Calculated properties

DFT (r2SCAN) predicts that oxygen vacancy near the a-SiO2/a-InGaZnO4 interface (model 2) (a-InGaZnO4 side of interface 2, d = 6.4 Å) (remark: one site in one model; one charge is only metastable; the glass itself may hold the carrier; includes a wider rearrangement of the stack; a lower structure may be missing; the same calculation in HSE06 missed its lab check) has a (+2/0) charge transition level above the a-InGaZnO4 VBM of 2.37 eV.